Crystal, Case, Theory, Remark, Quadrupole coupling C_Q of ⁶⁷Zn [MHz]
low-density a-InGaZnO4 model with ρ = 5.24 g·cm⁻³, "Zn atom (bonded to 4 O at 1.86 to 2.39 Å), defect-free, melt-quenched sample 1", LAK on r2SCAN geometries, such values missed their lab check; a learned potential made the glass, 41.5